[r²SCAN+rVV10] Wulff-shaped particle of cubic P-43m HfO2, bare, from bulk and surface energies alone (remark: this method missed its lab check; rests on films that keep their phase only while their symmetry is held; rough under about 2 nm): equivalent sphere diameter below which it is more stable than the monoclinic (P21/c) phase (at that phase's density) = 1.3 nm